PBE+D4 gives a 2D slab of ordered InTe₀.₅Se₀.₅ in R3m (2-layer slab) (remark: doubtful) an electron affinity of 4.29 eV.
MACE-MPA-0 (machine-learned potential) predicts that Ga₄AlSb₃As₂ in Imm2 has a compression modulus of 51 GPa.